DFT results

P_Ti at the coincidence-site interface between C54 TiSi2(001) and bcc-Ta(110), substituting on the most compressed Ti site, one solute atom per 1.18 nm², matched at 6:15 surface cells, rotated by 10.7°, Ta strained by 1.6% and 0.2%, with a the shortest axis and c the longest by r²SCAN (remark: not checked against measurements; an idealized interface, with no sites tried inside the Ta) → segregation energy relative to a substitutional site in bulk TiSi2 (negative = favorable segregation) -1.37 eV
tin substituted for silicon at the (113) twin boundary in C54-structured TiSi2, substituted atom: Si, distance to boundary plane: 3.5 Å, area per solute: 0.72 nm², axis convention: a < b < c by r²SCAN (remark: not checked against measurements) → segregation energy relative to a substitutional site in bulk TiSi2 (negative = favorable segregation) -0.11 eV